the Bethe-Salpeter equation (on r²SCAN's bands) run on BSeBr (Pnma, orthorhombic) finished: lowest singlet exciton binding energy from the Bethe–Salpeter equation = 0.810 eV, splitting between the lowest singlet and the lowest bright exciton = 0.000 meV, total oscillator strength density of the lowest-lying bright exciton = 2.96 per nm³, f_osc (first bright exciton, optimal polarization) = 8.9 per nm³, singlet–triplet exchange splitting of the lowest exciton = 194.5 meV
the Bethe-Salpeter equation (on r²SCAN's bands) run on CuInCl₄ (I-4, tetragonal) finished: lowest singlet exciton binding energy from the Bethe–Salpeter equation = 0.620 eV, splitting between the lowest singlet and the lowest bright exciton = 0.000 meV, total oscillator strength density of the lowest-lying bright exciton = 0.19 per nm³, singlet–triplet exchange splitting of the lowest exciton = 61.6 meV
the Bethe-Salpeter equation (on r²SCAN's bands) run on SeO2 (P212121) finished: lowest singlet exciton binding energy from the Bethe–Salpeter equation = 1.106 eV, splitting between the lowest singlet and the lowest bright exciton = 112 meV, energy difference ΔE between the first non-dark singlet state and the lowest singlet state = 112 meV, total oscillator strength density of the lowest-lying bright exciton = 2.48 per nm³, f_osc (first bright exciton, optimal polarization) = 7.4 per nm³, singlet–triplet exchange splitting of the lowest exciton = 471.9 meV
the Bethe-Salpeter equation (on r²SCAN's bands) run on TaOBr₃ (tantalum(V) oxybromide) (Immm, orthorhombic) finished: lowest singlet exciton binding energy from the Bethe–Salpeter equation = 0.796 eV, splitting between the lowest singlet and the lowest bright exciton = 160 meV, total oscillator strength density of the lowest-lying bright exciton = 0.84 per nm³, f_osc (first bright exciton, optimal polarization) = 2.5 per nm³, singlet–triplet exchange splitting of the lowest exciton = 513.9 meV
the Bethe-Salpeter equation (on r²SCAN's bands) run on (NO2)BF4 (R3m) finished: lowest singlet exciton binding energy from the Bethe–Salpeter equation = 2.911 eV
the Bethe-Salpeter equation (on r²SCAN's bands) run on HfNCl (hafnium chloronitride) (R-3m, rhombohedral) finished: lowest singlet exciton binding energy from the Bethe–Salpeter equation = 0.515 eV, singlet–triplet exchange splitting of the lowest exciton = 43.8 meV
the Bethe-Salpeter equation (on r²SCAN's bands) run on K₅BN₂Cl₂ (Immm, orthorhombic) finished: lowest singlet exciton binding energy from the Bethe–Salpeter equation = 0.900 eV, energy difference ΔE between the first non-dark singlet state and the lowest singlet state = 218 meV, singlet–triplet exchange splitting of the lowest exciton = 38.1 meV
the Bethe-Salpeter equation (on r²SCAN's bands) run on β-zirconium nitride bromide finished: lowest singlet exciton binding energy from the Bethe–Salpeter equation = 0.373 eV, singlet–triplet exchange splitting of the lowest exciton = 38.3 meV
the Bethe-Salpeter equation (on r²SCAN's bands) run on Li4ScH3O2 (R-3m) finished: lowest singlet exciton binding energy from the Bethe–Salpeter equation = 0.417 eV, singlet–triplet exchange splitting of the lowest exciton = 6.9 meV
the Bethe-Salpeter equation (on r²SCAN's bands) run on LiWSbO₆ (Pbcn, orthorhombic) finished: lowest singlet exciton binding energy from the Bethe–Salpeter equation = 0.340 eV, splitting between the lowest singlet and the lowest bright exciton = 137 meV, energy difference ΔE between the first non-dark singlet state and the lowest singlet state = 32 meV, singlet–triplet exchange splitting of the lowest exciton = 27.9 meV
the Bethe-Salpeter equation (on r²SCAN's bands) run on Cs2(NO3)Cl (Cm), gap: G0W0 finished: lowest singlet exciton binding energy from the Bethe–Salpeter equation = 4.177 eV, splitting between the lowest singlet and the lowest bright exciton = 3356 meV, energy difference ΔE between the first non-dark singlet state and the lowest singlet state = 2979 meV, total oscillator strength density of the lowest-lying bright exciton = 0.22 per nm³, f_osc (first bright exciton, optimal polarization) = 0.7 per nm³, singlet–triplet exchange splitting of the lowest exciton = 415.1 meV
the Bethe-Salpeter equation (on r²SCAN's bands) run on CsB(OH)4·2H2O (C2), gap: G0W0 finished: lowest singlet exciton binding energy from the Bethe–Salpeter equation = 1.161 eV, splitting between the lowest singlet and the lowest bright exciton = 140 meV, energy difference ΔE between the first non-dark singlet state and the lowest singlet state = 140 meV, total oscillator strength density of the lowest-lying bright exciton = 0.13 per nm³, f_osc (first bright exciton, optimal polarization) = 0.4 per nm³, singlet–triplet exchange splitting of the lowest exciton = 164.0 meV
the Bethe-Salpeter equation (on r²SCAN's bands) run on Ba₂(NO₂)(OH)₃ (Amm2, orthorhombic) finished: lowest singlet exciton binding energy from the Bethe–Salpeter equation = 3.586 eV, S_1–T_1 exciton energy gap = 1066.1 meV
the Bethe-Salpeter equation (on r²SCAN's bands) run on GaAlI2Br2 (Fmm2) finished: lowest singlet exciton binding energy from the Bethe–Salpeter equation = 0.725 eV, splitting between the lowest singlet and the lowest bright exciton = 0.000 meV, total oscillator strength density of the lowest-lying bright exciton = 3.98 per nm³, f_osc (first bright exciton, optimal polarization) = 11.9 per nm³, singlet–triplet exchange splitting of the lowest exciton = 582.2 meV
the Bethe-Salpeter equation (on r²SCAN's bands) run on K₃PdF₅ (Pnma, orthorhombic) finished: lowest singlet exciton binding energy from the Bethe–Salpeter equation = 3.944 eV, energy difference ΔE between the first non-dark singlet state and the lowest singlet state = 2870 meV, singlet–triplet exchange splitting of the lowest exciton = 566.6 meV
the Bethe-Salpeter equation (on r²SCAN's bands) run on NaScO₂ (Fddd, orthorhombic), gap: G0W0 finished: lowest singlet exciton binding energy from the Bethe–Salpeter equation = 0.773 eV, splitting between the lowest singlet and the lowest bright exciton = 133 meV, energy difference ΔE between the first non-dark singlet state and the lowest singlet state = 133 meV, total oscillator strength density of the lowest-lying bright exciton = 0.39 per nm³, f_osc (first bright exciton, optimal polarization) = 1.2 per nm³, singlet–triplet exchange splitting of the lowest exciton = 22.7 meV